First-principles data

Crystal  Case  Functional  Remark  Result
amorphous Ga2O3  Ga atom (bonded to 4 O; 3.06 Å from the defect) at an O vacancy holding one H (charge +1; as H on metal; the missing O was bonded to 3 Ga; nearest metals Ga at 1.7 Å, Ga at 1.9 Å, Ga at 2.5 Å, Ga at 3.1 Å and Ga at 3.5 Å)  LAK on r²SCAN geometries  such values missed their lab check; a learned potential made the glass  ⁷¹Ga quadrupolar coupling constant C_Q 27.5 MHz
clean Ru(0001) surface  reaction HfCl4 → HfCl3* + Cl* at a full inhibitor layer of 3-hexyne (bound by hexyne → C6H9* + ½ H2; 3.2 per nm²), 1.57 nm² surface unit cell  rev-vdW-DF2//r²SCAN+rVV10  not checked against measurements; an unconfirmed saddle  TS energy relative to separated reactants 0.83 eV; ETS − EIS, with the adsorbed state as initial state (IS) 1.22 eV; change in transition-state energy due to the inhibitor (inhibited − uninhibited, most favorable site on each) 3.15 eV
amorphous SiO2 with a methylated surface, used as a model of SiOCH, having 2.8 Si-CH3 and 1.4 OH per square nanometer  reaction O-H* + AsH3 → O-AsH2* + H2, 1.45 nm² surface unit cell  rev-vdW-DF2//r²SCAN+rVV10  r2SCAN+rVV10 missed its lab check on barriers; one patch of a glass that a learned potential made; the slab may have a lower form  ETS − EIS, with the adsorbed state as initial state (IS) 2.53 eV; TS energy relative to separated reactants 2.17 eV
Hf_Co defect 0.7 Å beneath the Si-terminated (111) surface of CoSi2  -  rev-vdW-DF2  -  height h of Hf above the top atoms of the bare surface -0.07 angstrom; off-site displacement of Hf 0.61 angstrom; shortest Hf–Si distance 2.65 angstrom; AIM atomic charge q_Hf 1.29 e; maximum atomic displacement d_max in the host 0.66 angstrom
anatase-phase TiO2 in which 1 Lu and 1 Ta replace Ti atoms in a cell of 8 formula units  energetically preferred among sampled configurations, mechanically free, P2 structure  r²SCAN+rVV10  not checked against measurements  shortest cell length 3.831 angstrom; median cell edge length 3.831 angstrom; largest lattice constant 9.784 angstrom; volume per f.u. 35.91 Å3; maximum atomic displacement from ideal positions 0.19 angstrom
amorphous InGaZnO4 of low density (5.24 g/cm³)  mean spectrum of 8 random O atoms, defect-free, quenched sample 3, 1 eV broadening, energy scale calibrated to ZnO's measured peak  r²SCAN with a full core hole  such values missed their lab check; a learned potential made the glass  photon energy at which the O K-edge absorption cross section first reaches 0.25 Mb 532.01 eV; centre of gravity of the oxygen K-edge X-ray absorption spectrum over 528–548 eV 538.48 eV; E_peak (O K-edge XAS, peak 1 of 2) 533.9 eV; O K-edge absorption peak energy (2nd of 2 peaks) 536.1 eV
aqueous oxidation of the Si-H bond of Si(OSiH3)(SiH3)2-H (a cluster model of silicon's native oxide) by HO2⁻  microsolvated by 3 additional H2O, c(etchant) = 1 mol/L, oxidation in multiple steps  ωB97M-V/SMD//B3LYP-D4  this method missed its lab check; probably too high, as this functional overestimates saddles with a long O-O bond  gas-phase electronic contribution to ΔG‡ at 25 °C 44.7 kJ mol⁻¹; solvation contribution to the Gibbs free energy of activation (implicit solvent, 25 °C) 18.9 kJ mol⁻¹; contribution of the zero-point energy change to the free energy of activation at 25 °C -5.5 kJ mol⁻¹; thermal enthalpy part of the Gibbs energy barrier at 25 °C -2.7 kJ mol⁻¹; entropic component of the activation free energy (−TΔS, 25 °C) 6.1 kJ mol⁻¹
a-In-Zn-O (cation ratio In:Zn = 1:2)  O atom (bonded to 3 In and 1 Zn; 3.21 Å from the defect) at an O vacancy holding two H (charge 0; as two H on metals; the missing O was bonded to 4 In; nearest metals In at 2.3 Å, In at 2.6 Å, In at 2.6 Å, In at 2.8 Å and Zn at 3.0 Å)  HSE06 on r²SCAN geometries  such values missed their lab check; a learned potential made the glass  ¹⁷O quadrupolar coupling constant C_Q 2.64 MHz